Relaxed structures from a DFT study of Cr on Si's site at the Si core of the Frank partial of vacancy type in SiC (P63mc)

They can include metastable forms and reference structures, such as a clean host or a free molecule. Learned potentials proposed many of the starting structures, and made any amorphous part.

The defect in the perfect supercell (C384CrSi383, charge +1, net moment 1 μB), relaxed in r2SCAN:
768
Lattice="15.992 -20.1532 0 15.992 20.1532 0 0 0 12.3107" pbc="T T T"
C 15.992 -18.27 0.001
Si 17.77 -17.634 -0.001
C 17.769 -15.743 0.001
Si 15.992 -15.115 0
C 10.661 -13.227 0
C 15.992 -13.229 0
C 21.323 -13.228 0
Si 14.215 -12.596 0
Si 19.546 -12.596 0
C 8.885 -10.702 0
C 14.215 -10.702 0
C 19.546 -10.702 0
Si 10.662 -10.078 0
Si 15.992 -10.078 0
Si 21.323 -10.078 0
C 10.661 -8.189 0
C 15.992 -8.19 0
C 21.323 -8.189 0
Si 7.109 -7.56 0
Si 12.439 -7.558 0
Si 17.769 -7.558 0
Si 23.099 -7.559 0
C 7.107 -5.663 0
C 12.438 -5.664 0
C 17.769 -5.664 0
C 23.099 -5.664 0
Si 10.663 -5.04 0
Si 15.992 -5.04 0
Si 21.321 -5.04 0
Si 26.65 -5.041 0
C 10.661 -3.151 0
C 15.992 -3.151 0
C 21.323 -3.151 0
C 26.652 -3.152 0
Si 8.887 -2.519 -0.001
Si 14.216 -2.52 0
Si 19.545 -2.52 0
Si 24.872 -2.52 0
C 8.885 -0.625 0
C 14.215 -0.625 0
C 19.546 -0.625 0
C 24.876 -0.625 0
C 30.2 -0.625 -0.001
Si 10.664 -0.001 0
Si 15.992 -0.002 0
Si 21.321 -0.001 0
Si 26.648 0.001 0
C 5.333 1.889 -0.001
C 10.662 1.887 0
C 15.992 1.887 0
C 21.322 1.887 0
C 26.652 1.888 0
Si 7.112 2.521 0
Si 12.44 2.518 0
Si 17.769 2.518 0
Si 23.098 2.519 0
Si 28.426 2.522 -0.001
C 7.108 4.414 0
C 12.438 4.413 0
C 17.769 4.413 0
C 23.099 4.413 0
C 28.43 4.413 0
Si 5.332 5.039 0
Si 10.662 5.037 0
Si 15.992 5.035 0
Si 21.322 5.036 0
Si 26.652 5.038 0
C 10.661 6.926 0
C 15.992 6.925 0
C 21.323 6.925 0
Si 8.885 7.557 0
Si 14.215 7.554 0
Si 19.546 7.554 0
Si 24.876 7.557 0
C 8.884 9.451 0
C 14.215 9.45 0
C 19.546 9.45 0
Si 10.661 10.074 0
Si 15.992 10.069 0
Si 21.324 10.072 0
C 10.661 11.964 0
C 15.992 11.962 0
C 21.323 11.963 -0.001
Si 12.436 12.591 0
C 12.438 14.489 0.001
Si 15.993 15.081 0.003
Si 14.195 17.642 0.007
Si 15.1 -17.633 1.538
C 15.104 -15.742 1.539
Si 13.325 -15.115 1.539
Si 18.658 -15.115 1.539
C 13.327 -13.228 1.539
C 18.657 -13.229 1.539
Si 11.55 -12.596 1.539
Si 16.881 -12.596 1.539
C 11.55 -10.702 1.539
C 16.881 -10.702 1.539
C 22.211 -10.702 1.539
Si 7.997 -10.079 1.539
Si 13.327 -10.078 1.539
Si 18.657 -10.078 1.539
C 7.996 -8.189 1.539
C 13.327 -8.19 1.539
C 18.657 -8.19 1.539
C 23.988 -8.189 1.539
Si 9.774 -7.559 1.539
Si 15.104 -7.558 1.539
Si 20.434 -7.558 1.539
Si 25.763 -7.559 1.539
C 9.772 -5.663 1.538
C 15.104 -5.664 1.539
C 20.434 -5.664 1.539
C 25.765 -5.664 1.539
Si 7.998 -5.04 1.538
Si 13.327 -5.04 1.539
Si 18.657 -5.04 1.539
Si 23.986 -5.04 1.539
C 2.678 -3.165 1.522
C 7.995 -3.151 1.538
C 13.327 -3.151 1.539
C 18.657 -3.151 1.539
C 23.988 -3.151 1.539
C 29.314 -3.152 1.539
Si 6.223 -2.517 1.536
Si 11.551 -2.52 1.538
Si 16.88 -2.52 1.539
Si 22.209 -2.52 1.539
Si 27.53 -2.519 1.539
C 0.887 -0.62 1.542
C 6.22 -0.624 1.538
C 11.55 -0.625 1.539
C 16.881 -0.625 1.539
C 22.211 -0.625 1.539
C 27.54 -0.625 1.539
Si 2.692 0 1.545
Si 8.001 0 1.538
Si 13.328 -0.001 1.539
Si 18.657 -0.002 1.539
Si 23.985 -0.001 1.539
Si 29.309 0.006 1.54
C 2.665 1.883 1.54
C 7.997 1.888 1.539
C 13.327 1.887 1.539
C 18.657 1.887 1.539
C 23.988 1.887 1.539
C 29.317 1.888 1.539
Si 4.448 2.521 1.539
Si 9.775 2.519 1.539
Si 15.104 2.518 1.539
Si 20.433 2.518 1.539
Si 25.762 2.52 1.539
C 4.442 4.412 1.539
C 9.773 4.413 1.539
C 15.104 4.413 1.539
C 20.434 4.413 1.539
C 25.765 4.413 1.539
Si 7.997 5.038 1.539
Si 13.327 5.036 1.539
Si 18.657 5.035 1.539
Si 23.987 5.037 1.539
C 7.996 6.926 1.539
C 13.327 6.925 1.539
C 18.658 6.925 1.539
C 23.988 6.926 1.539
Si 6.22 7.557 1.539
Si 11.55 7.555 1.539
Si 16.881 7.553 1.539
Si 22.211 7.555 1.539
C 11.549 9.451 1.539
C 16.881 9.45 1.539
C 22.211 9.451 1.539
Si 7.996 10.075 1.539
Si 13.325 10.071 1.539
Si 18.658 10.069 1.539
C 13.325 11.963 1.539
C 18.658 11.962 1.539
Si 15.1 12.583 1.54
Si 20.437 12.587 1.538
C 15.101 14.485 1.541
C 20.435 14.487 1.538
Si 13.32 15.108 1.54
Si 18.655 15.081 1.539
Cr 16.88 17.632 1.542
C 15.993 -18.271 3.076
Si 17.771 -17.633 3.08
C 17.769 -15.742 3.078
Si 15.992 -15.115 3.078
C 10.661 -13.228 3.078
C 15.992 -13.229 3.078
C 21.323 -13.228 3.078
Si 14.215 -12.596 3.078
Si 19.546 -12.596 3.078
C 8.885 -10.702 3.078
C 14.215 -10.702 3.078
C 19.546 -10.702 3.078
Si 10.662 -10.078 3.078
Si 15.992 -10.078 3.078
Si 21.323 -10.078 3.078
C 10.661 -8.189 3.078
C 15.992 -8.19 3.078
C 21.323 -8.189 3.078
Si 7.109 -7.56 3.077
Si 12.439 -7.558 3.078
Si 17.769 -7.558 3.078
Si 23.099 -7.559 3.078
C 7.106 -5.663 3.077
C 12.438 -5.664 3.078
C 17.769 -5.664 3.078
C 23.1 -5.664 3.078
Si 5.333 -5.044 3.078
Si 10.662 -5.04 3.077
Si 15.992 -5.04 3.078
Si 21.321 -5.04 3.078
Si 26.649 -5.041 3.078
C 5.326 -3.153 3.073
C 10.661 -3.151 3.077
C 15.992 -3.151 3.078
C 21.323 -3.151 3.078
C 26.652 -3.151 3.079
Si 3.559 -2.511 3.096
Si 8.887 -2.519 3.077
Si 14.216 -2.52 3.078
Si 19.545 -2.52 3.078
Si 24.872 -2.519 3.078
C 3.559 -0.625 3.083
C 8.885 -0.625 3.077
C 14.215 -0.625 3.078
C 19.546 -0.625 3.078
C 24.875 -0.625 3.078
C 30.2 -0.622 3.08
Si 5.342 0.002 3.079
Si 10.664 -0.001 3.077
Si 15.992 -0.002 3.078
Si 21.321 -0.001 3.078
Si 26.648 0.001 3.079
Si 31.967 0.001 3.106
C 5.332 1.887 3.078
C 10.662 1.887 3.078
C 15.992 1.887 3.078
C 21.322 1.887 3.078
C 26.652 1.888 3.078
Si 7.112 2.521 3.078
Si 12.44 2.518 3.078
Si 17.769 2.518 3.078
Si 23.098 2.519 3.078
Si 28.426 2.521 3.079
C 7.108 4.413 3.078
C 12.438 4.413 3.078
C 17.769 4.413 3.078
C 23.1 4.413 3.078
C 28.43 4.413 3.078
Si 5.332 5.038 3.078
Si 10.662 5.037 3.078
Si 15.992 5.035 3.078
Si 21.322 5.036 3.078
Si 26.652 5.038 3.078
C 10.662 6.926 3.078
C 15.992 6.925 3.078
C 21.323 6.925 3.078
Si 8.885 7.557 3.078
Si 14.215 7.554 3.078
Si 19.546 7.554 3.078
Si 24.876 7.557 3.078
C 8.884 9.452 3.078
C 14.215 9.451 3.078
C 19.546 9.45 3.078
Si 10.661 10.074 3.078
Si 15.992 10.069 3.078
Si 21.324 10.072 3.078
C 10.661 11.964 3.078
C 15.992 11.962 3.078
C 21.323 11.963 3.078
Si 12.436 12.592 3.078
Si 17.77 12.583 3.08
C 12.438 14.49 3.078
C 17.769 14.485 3.081
Si 15.995 15.09 3.072
C 15.978 17.014 3.101
Si 14.186 17.643 3.077
Si 15.1 -17.633 4.621
C 15.104 -15.741 4.616
Si 13.325 -15.115 4.617
Si 18.658 -15.114 4.617
C 13.327 -13.228 4.617
C 18.657 -13.228 4.616
Si 11.55 -12.596 4.617
Si 16.881 -12.596 4.617
C 11.55 -10.702 4.616
C 16.881 -10.702 4.617
C 22.211 -10.702 4.617
Si 7.997 -10.079 4.616
Si 13.327 -10.078 4.616
Si 18.657 -10.078 4.617
C 7.996 -8.189 4.616
C 13.327 -8.19 4.616
C 18.657 -8.19 4.617
C 23.988 -8.189 4.617
Si 9.774 -7.559 4.616
Si 15.104 -7.558 4.617
Si 20.434 -7.558 4.617
Si 25.763 -7.559 4.617
C 9.773 -5.664 4.616
C 15.103 -5.664 4.617
C 20.434 -5.664 4.617
C 25.765 -5.663 4.617
Si 7.998 -5.041 4.616
Si 13.327 -5.04 4.616
Si 18.657 -5.04 4.617
Si 23.986 -5.04 4.617
C 2.669 -3.152 4.62
C 7.995 -3.152 4.614
C 13.327 -3.151 4.616
C 18.657 -3.151 4.617
C 23.988 -3.151 4.617
C 29.316 -3.15 4.62
Si 6.222 -2.518 4.619
Si 11.551 -2.52 4.616
Si 16.88 -2.52 4.617
Si 22.209 -2.52 4.617
Si 27.533 -2.518 4.619
C 0.891 -0.622 4.624
C 6.221 -0.625 4.617
C 11.55 -0.625 4.616
C 16.881 -0.625 4.617
C 22.211 -0.625 4.617
C 27.539 -0.625 4.618
Si 2.67 0.007 4.623
Si 8.001 0 4.617
Si 13.328 -0.002 4.616
Si 18.657 -0.002 4.617
Si 23.985 -0.001 4.617
Si 29.309 0.004 4.624
C 2.667 1.889 4.617
C 7.997 1.887 4.617
C 13.327 1.887 4.617
C 18.657 1.887 4.617
C 23.988 1.887 4.617
C 29.317 1.888 4.617
Si 4.446 2.522 4.618
Si 9.775 2.519 4.617
Si 15.104 2.518 4.617
Si 20.433 2.518 4.617
Si 25.762 2.52 4.617
C 4.443 4.413 4.617
C 9.773 4.413 4.617
C 15.104 4.413 4.617
C 20.434 4.413 4.617
C 25.765 4.413 4.617
Si 7.997 5.038 4.617
Si 13.327 5.036 4.617
Si 18.657 5.035 4.617
Si 23.987 5.037 4.617
C 7.996 6.926 4.617
C 13.327 6.926 4.617
C 18.657 6.925 4.617
C 23.988 6.926 4.617
Si 6.22 7.557 4.617
Si 11.55 7.556 4.617
Si 16.881 7.554 4.617
Si 22.211 7.555 4.617
C 11.55 9.452 4.617
C 16.881 9.451 4.617
C 22.212 9.451 4.617
Si 7.996 10.075 4.617
Si 13.326 10.073 4.617
Si 18.658 10.071 4.617
C 13.327 11.966 4.617
C 18.658 11.962 4.618
Si 15.103 12.59 4.616
Si 20.436 12.591 4.617
C 15.104 14.496 4.616
C 20.434 14.489 4.616
Si 13.322 15.113 4.617
Si 18.661 15.108 4.621
Si 16.896 17.643 4.639
Si 15.988 -20.149 6.164
C 15.992 -18.265 6.156
Si 17.77 -17.631 6.157
C 17.769 -15.74 6.155
Si 15.993 -15.114 6.156
C 10.661 -13.227 6.155
C 15.992 -13.228 6.155
C 21.323 -13.227 6.155
Si 14.215 -12.595 6.155
Si 19.546 -12.595 6.155
C 8.885 -10.702 6.155
C 14.215 -10.702 6.155
C 19.546 -10.702 6.155
Si 10.662 -10.078 6.155
Si 15.992 -10.077 6.155
Si 21.323 -10.078 6.155
C 10.661 -8.189 6.155
C 15.992 -8.19 6.155
C 21.323 -8.189 6.156
Si 7.109 -7.56 6.155
Si 12.439 -7.558 6.155
Si 17.769 -7.558 6.155
Si 23.099 -7.558 6.156
C 7.108 -5.664 6.155
C 12.438 -5.664 6.155
C 17.769 -5.664 6.155
C 23.1 -5.664 6.156
Si 5.334 -5.042 6.156
Si 10.662 -5.04 6.155
Si 15.992 -5.04 6.155
Si 21.322 -5.04 6.156
Si 26.651 -5.04 6.156
C 5.333 -3.151 6.155
C 10.661 -3.151 6.154
C 15.992 -3.151 6.155
C 21.323 -3.151 6.156
C 26.653 -3.151 6.157
Si 3.562 -2.518 6.161
Si 8.887 -2.519 6.155
Si 14.216 -2.52 6.155
Si 19.545 -2.52 6.156
Si 24.873 -2.519 6.156
C 3.555 -0.625 6.157
C 8.885 -0.625 6.155
C 14.215 -0.625 6.155
C 19.546 -0.625 6.155
C 24.875 -0.625 6.156
C 30.207 -0.624 6.156
Si 5.335 0.002 6.156
Si 10.664 -0.001 6.155
Si 15.992 -0.002 6.155
Si 21.321 -0.001 6.156
Si 26.649 0.001 6.157
C 5.332 1.888 6.156
C 10.662 1.887 6.155
C 15.992 1.887 6.155
C 21.322 1.887 6.156
C 26.652 1.888 6.156
Si 7.111 2.52 6.156
Si 12.44 2.518 6.155
Si 17.769 2.518 6.155
Si 23.098 2.519 6.156
Si 28.427 2.522 6.157
C 7.108 4.413 6.155
C 12.438 4.413 6.155
C 17.769 4.413 6.155
C 23.099 4.413 6.156
C 28.43 4.414 6.156
Si 5.332 5.039 6.156
Si 10.662 5.037 6.155
Si 15.992 5.036 6.155
Si 21.322 5.036 6.155
Si 26.652 5.038 6.156
C 10.662 6.926 6.155
C 15.992 6.926 6.155
C 21.323 6.926 6.155
Si 8.885 7.557 6.155
Si 14.215 7.555 6.155
Si 19.546 7.555 6.156
Si 24.876 7.557 6.155
C 8.885 9.452 6.155
C 14.215 9.452 6.155
C 19.546 9.451 6.156
Si 10.661 10.074 6.156
Si 15.992 10.072 6.155
Si 21.324 10.073 6.155
C 10.662 11.964 6.156
C 15.992 11.966 6.155
C 21.323 11.964 6.155
Si 12.437 12.594 6.156
Si 17.77 12.592 6.156
C 12.439 14.491 6.156
C 17.77 14.49 6.156
Si 15.995 15.112 6.159
C 15.992 17.003 6.159
Si 14.213 17.636 6.158
Si 15.101 -17.63 7.695
C 15.103 -15.739 7.694
Si 13.326 -15.114 7.694
Si 18.659 -15.114 7.694
C 13.327 -13.227 7.694
C 18.657 -13.227 7.694
Si 11.549 -12.596 7.694
Si 16.881 -12.595 7.694
C 11.55 -10.702 7.694
C 16.88 -10.702 7.694
C 22.211 -10.702 7.694
Si 7.997 -10.079 7.694
Si 13.327 -10.078 7.694
Si 18.657 -10.078 7.694
C 7.996 -8.189 7.694
C 13.327 -8.189 7.694
C 18.657 -8.19 7.694
C 23.988 -8.189 7.695
Si 9.774 -7.559 7.694
Si 15.104 -7.558 7.694
Si 20.434 -7.558 7.694
Si 25.764 -7.559 7.695
C 9.773 -5.664 7.694
C 15.103 -5.664 7.694
C 20.434 -5.664 7.695
C 25.766 -5.663 7.695
Si 7.999 -5.041 7.694
Si 13.327 -5.04 7.694
Si 18.657 -5.04 7.694
Si 23.987 -5.04 7.695
C 2.667 -3.151 7.693
C 7.998 -3.151 7.693
C 13.327 -3.151 7.694
C 18.657 -3.151 7.694
C 23.989 -3.151 7.695
C 29.32 -3.151 7.696
Si 6.225 -2.519 7.693
Si 11.551 -2.52 7.694
Si 16.88 -2.52 7.694
Si 22.21 -2.52 7.695
Si 27.54 -2.519 7.695
C 0.89 -0.624 7.696
C 6.22 -0.625 7.694
C 11.55 -0.625 7.694
C 16.881 -0.625 7.694
C 22.211 -0.625 7.695
C 27.541 -0.625 7.695
Si 2.668 0.003 7.695
Si 8 0 7.694
Si 13.328 -0.002 7.694
Si 18.657 -0.002 7.694
Si 23.985 -0.001 7.695
Si 29.314 0.002 7.695
C 2.666 1.889 7.694
C 7.997 1.888 7.694
C 13.327 1.887 7.694
C 18.657 1.887 7.694
C 23.988 1.887 7.695
C 29.318 1.888 7.695
Si 4.445 2.522 7.694
Si 9.775 2.519 7.694
Si 15.104 2.518 7.694
Si 20.433 2.518 7.694
Si 25.762 2.52 7.695
C 4.443 4.414 7.694
C 9.773 4.413 7.694
C 15.104 4.413 7.694
C 20.434 4.413 7.694
C 25.765 4.413 7.695
Si 7.997 5.038 7.694
Si 13.327 5.036 7.694
Si 18.657 5.036 7.694
Si 23.987 5.037 7.694
C 7.996 6.926 7.694
C 13.327 6.926 7.694
C 18.657 6.926 7.694
C 23.988 6.926 7.694
Si 6.22 7.558 7.694
Si 11.55 7.556 7.694
Si 16.881 7.555 7.694
Si 22.211 7.556 7.694
C 11.55 9.452 7.694
C 16.881 9.452 7.694
C 22.212 9.451 7.694
Si 7.996 10.075 7.694
Si 13.326 10.073 7.694
Si 18.658 10.072 7.694
C 13.327 11.965 7.694
C 18.658 11.964 7.694
Si 15.103 12.593 7.694
Si 20.436 12.593 7.694
C 15.104 14.491 7.695
C 20.435 14.49 7.694
Si 13.326 15.113 7.695
Si 18.661 15.111 7.694
Si 16.886 17.637 7.695
Si 15.989 -20.147 9.229
C 15.992 -18.264 9.232
Si 17.77 -17.63 9.232
C 17.769 -15.739 9.233
Si 15.992 -15.114 9.233
C 10.661 -13.227 9.233
C 15.992 -13.228 9.233
C 21.323 -13.227 9.233
Si 14.215 -12.595 9.233
Si 19.546 -12.595 9.233
C 8.885 -10.702 9.233
C 14.215 -10.702 9.233
C 19.546 -10.702 9.233
Si 10.662 -10.078 9.233
Si 15.992 -10.077 9.233
Si 21.323 -10.078 9.233
C 10.662 -8.189 9.233
C 15.992 -8.19 9.233
C 21.323 -8.189 9.233
Si 7.109 -7.56 9.233
Si 12.439 -7.558 9.233
Si 17.769 -7.558 9.233
Si 23.099 -7.559 9.233
C 7.108 -5.664 9.233
C 12.438 -5.664 9.233
C 17.769 -5.664 9.233
C 23.1 -5.664 9.233
Si 5.334 -5.041 9.231
Si 10.663 -5.04 9.233
Si 15.992 -5.04 9.233
Si 21.322 -5.04 9.233
Si 26.652 -5.041 9.234
C 5.333 -3.151 9.231
C 10.662 -3.151 9.233
C 15.992 -3.151 9.233
C 21.323 -3.151 9.233
C 26.656 -3.151 9.235
Si 3.562 -2.517 9.226
Si 8.888 -2.519 9.232
Si 14.216 -2.52 9.233
Si 19.545 -2.52 9.233
Si 24.874 -2.519 9.234
C 3.555 -0.624 9.233
C 8.885 -0.625 9.232
C 14.215 -0.625 9.233
C 19.546 -0.625 9.233
C 24.876 -0.625 9.233
C 30.207 -0.624 9.233
Si 5.335 0.002 9.232
Si 10.664 -0.001 9.233
Si 15.992 -0.002 9.233
Si 21.321 -0.001 9.233
Si 26.649 0 9.232
C 5.332 1.888 9.233
C 10.662 1.887 9.233
C 15.992 1.887 9.233
C 21.322 1.887 9.233
C 26.653 1.888 9.233
Si 7.111 2.52 9.233
Si 12.44 2.518 9.233
Si 17.769 2.518 9.233
Si 23.098 2.519 9.233
Si 28.427 2.521 9.232
C 7.108 4.414 9.233
C 12.438 4.413 9.233
C 17.769 4.413 9.233
C 23.099 4.413 9.233
C 28.43 4.414 9.233
Si 5.332 5.039 9.233
Si 10.662 5.037 9.233
Si 15.992 5.036 9.233
Si 21.322 5.036 9.233
Si 26.652 5.038 9.233
C 10.662 6.926 9.233
C 15.992 6.926 9.233
C 21.323 6.925 9.233
Si 8.885 7.557 9.233
Si 14.215 7.555 9.233
Si 19.546 7.555 9.233
Si 24.876 7.557 9.233
C 8.885 9.452 9.233
C 14.215 9.451 9.233
C 19.546 9.451 9.233
Si 10.661 10.074 9.233
Si 15.992 10.072 9.233
Si 21.324 10.073 9.233
C 10.662 11.964 9.233
C 15.993 11.964 9.232
C 21.323 11.964 9.233
Si 12.437 12.593 9.233
Si 17.77 12.591 9.232
C 12.44 14.49 9.234
C 17.77 14.49 9.233
Si 15.995 15.11 9.232
C 15.993 17.002 9.232
Si 14.215 17.636 9.232
Si 15.1 -17.632 10.769
C 15.104 -15.741 10.773
Si 13.325 -15.114 10.772
Si 18.658 -15.114 10.772
C 13.327 -13.228 10.772
C 18.657 -13.228 10.772
Si 11.549 -12.596 10.772
Si 16.881 -12.596 10.772
C 11.55 -10.702 10.772
C 16.881 -10.702 10.772
C 22.211 -10.702 10.772
Si 7.997 -10.079 10.772
Si 13.327 -10.078 10.772
Si 18.657 -10.078 10.772
C 7.996 -8.189 10.772
C 13.327 -8.19 10.772
C 18.657 -8.19 10.772
C 23.988 -8.189 10.772
Si 9.774 -7.559 10.772
Si 15.104 -7.558 10.772
Si 20.434 -7.558 10.772
Si 25.763 -7.559 10.772
C 9.773 -5.664 10.772
C 15.104 -5.664 10.772
C 20.434 -5.664 10.772
C 25.765 -5.664 10.772
Si 7.998 -5.041 10.771
Si 13.327 -5.04 10.772
Si 18.657 -5.04 10.772
Si 23.986 -5.04 10.772
C 2.669 -3.15 10.766
C 7.997 -3.151 10.771
C 13.327 -3.151 10.772
C 18.657 -3.151 10.772
C 23.988 -3.151 10.772
C 29.325 -3.153 10.774
Si 6.226 -2.518 10.767
Si 11.551 -2.52 10.772
Si 16.88 -2.52 10.772
Si 22.209 -2.52 10.772
Si 27.537 -2.518 10.774
C 0.889 -0.62 10.769
C 6.221 -0.624 10.771
C 11.55 -0.625 10.772
C 16.88 -0.625 10.772
C 22.211 -0.625 10.772
C 27.54 -0.625 10.772
Si 2.669 0.009 10.768
Si 8.001 0 10.771
Si 13.328 -0.002 10.772
Si 18.657 -0.002 10.772
Si 23.985 -0.001 10.772
Si 29.31 0.003 10.766
C 2.666 1.89 10.771
C 7.997 1.888 10.771
C 13.327 1.887 10.772
C 18.657 1.887 10.772
C 23.988 1.887 10.772
C 29.318 1.888 10.772
Si 4.446 2.522 10.771
Si 9.775 2.519 10.772
Si 15.104 2.518 10.772
Si 20.433 2.518 10.772
Si 25.762 2.52 10.772
C 4.443 4.414 10.772
C 9.773 4.413 10.772
C 15.104 4.413 10.772
C 20.434 4.413 10.772
C 25.765 4.413 10.772
Si 7.997 5.038 10.772
Si 13.327 5.036 10.772
Si 18.657 5.035 10.772
Si 23.987 5.037 10.772
C 7.996 6.926 10.772
C 13.327 6.926 10.772
C 18.657 6.925 10.772
C 23.988 6.926 10.772
Si 6.22 7.557 10.772
Si 11.55 7.556 10.772
Si 16.881 7.554 10.772
Si 22.211 7.555 10.772
C 11.55 9.451 10.772
C 16.881 9.451 10.772
C 22.212 9.451 10.772
Si 7.996 10.075 10.772
Si 13.326 10.072 10.772
Si 18.658 10.07 10.771
C 13.326 11.963 10.772
C 18.658 11.962 10.771
Si 15.102 12.586 10.771
Si 20.436 12.591 10.771
C 15.104 14.487 10.771
C 20.434 14.489 10.771
Si 13.325 15.109 10.773
Si 18.661 15.109 10.768
Si 16.897 17.648 10.752
Si 5.333 -5.042 12.307
C 5.332 -3.151 12.308
Si 3.567 -2.505 12.287
C 3.558 -0.619 12.309
Si 5.341 0.005 12.309
Si 31.965 0 12.292
Si 17.77 12.582 12.308
C 17.77 14.482 12.308
C 16 16.988 12.293
